Calculated properties

* electron-impact fragmentation of IrOCl4 gas into the cation IrOCl3⁺ and the atomic anion Cl⁻: r²SCAN-D4//ωB97X-D3(BJ) (remark: not checked against measurements) E_th (thermochemical, 0 K) 7.75 eV
* electron-impact fragmentation of NHCl gas into the cation NH⁺ and the atomic anion Cl⁻: ωB97M-V//ωB97X-D3(BJ) (remark: not checked against measurements; a ground state's spin is unsure) E_th (thermochemical, 0 K) 12.55 eV
* electron-impact cracking of GeH2Cl2 gas to GeHCl2⁺ + H + 2e⁻: ωB97M-V//ωB97X-D3(BJ) (remark: not checked against measurements) E_th (thermochemical, 0 K) 11.54 eV
* gas-phase DEA reaction SeBr4 + e⁻ → SeBr3⁻ + Br: ωB97M-V//ωB97X-D3(BJ) (remark: not checked against measurements) E_th (thermochemical, 0 K) -2.85 eV
* gas-phase dissociative ionization e⁻ + HfCpBr3 → HfCpBr2 + Br⁺ + 2 e⁻: PBE0-D3(BJ)//ωB97X-D3(BJ) (remark: not checked against measurements) E_th (thermochemical, 0 K) 16.07 eV
* gas-phase dissociative electron attachment e⁻ + BMe(OMe)2 → B(OMe)2 + CH3⁻: r²SCAN-D4//ωB97X-D3(BJ) (remark: not checked against measurements) E_th (thermochemical, 0 K) 4.30 eV
* the gas-phase dissociative electron attachment e⁻ + NbO(NH2) → Nb(NH2)⁻ + O: B2GP-PLYP-D3(BJ)//ωB97X-D3(BJ) (remark: not checked against measurements; spin-contaminated) E_th (thermochemical, 0 K) 7.02 eV
* gas-phase dissociative ionization e⁻ + SiF3(dmp) → SiF3⁺ + dmp + 2 e⁻, dmp: 3-dimethylaminopropyl: B2GP-PLYP-D3(BJ)//ωB97X-D3(BJ) (remark: not checked against measurements) E_th (thermochemical, 0 K) 13.42 eV
* LiI-loss channel in gas-phase electron ionization of (LiI)2 yielding LiI⁺ and 2 electrons: r²SCAN-D4//ωB97X-D3(BJ) (remark: not checked against measurements) E_th (thermochemical, 0 K) 10.09 eV
* gas-phase ion-pair formation e⁻ + AuCl(PMe3) → Au(PMe3)⁺ + Cl⁻ + e⁻: B2GP-PLYP-D3(BJ)//ωB97X-D3(BJ) (remark: not checked against measurements) E_th (thermochemical, 0 K) 6.70 eV
* fragmentation of gaseous In(OAc) into In⁻ and OAc upon electron attachment: PBE0-D3(BJ)//ωB97X-D3(BJ) (remark: not checked against measurements; an atom's spin-orbit lowering may be too small) E_th (thermochemical, 0 K) 3.79 eV
* the gas-phase ion-pair formation e⁻ + NiCl2(OH2) → NiCl(OH2)⁺ + Cl⁻ + e⁻: CCSD(T)//ωB97X-D3(BJ) (remark: not checked against measurements) E_th (thermochemical, 0 K) 7.90 eV
* the gas-phase dissociative electron attachment e⁻ + ScMe2(OH) → ScMe2 + OH⁻: ωB97M-V//ωB97X-D3(BJ) (remark: not checked against measurements) E_th (thermochemical, 0 K) 3.81 eV
* the gas-phase dissociative ionization e⁻ + B(OH2) → B + H2O⁺ + 2 e⁻: CCSD(T)//ωB97X-D3(BJ) (remark: not checked against measurements; the neutral has a lower form) E_th (thermochemical, 0 K) 12.68 eV
* gas-phase electron-impact dissociative ionization AlFI + e⁻ → F⁺ + AlI + 2e⁻: ωB97M-V//ωB97X-D3(BJ) (remark: not checked against measurements) E_th (thermochemical, 0 K) 21.96 eV
* gas-phase dissociative electron attachment e⁻ + AlMe2(OSiH3) → AlMe(OSiH3)⁻ + CH3: r²SCAN-D4//ωB97X-D3(BJ) (remark: not checked against measurements) E_th (thermochemical, 0 K) 2.16 eV